First-principles data

[r²SCAN+rVV10] AlMe2(OiPr) adsorbed on Ge(100)-(2×1), with one OH and one H on each dimer, and every OH on the same side of the row, coverage 0.78 per nm², intact: length of the shortest adsorbate-to-surface Al-O bond = 1.90 angstrom, minimum H-bond length, surface O-H···O (H···acceptor distance) = 1.71 angstrom, largest adsorption-induced change in Al-O bond length = 0.066 angstrom, largest adsorption-induced change in Al-C bond length = 0.035 angstrom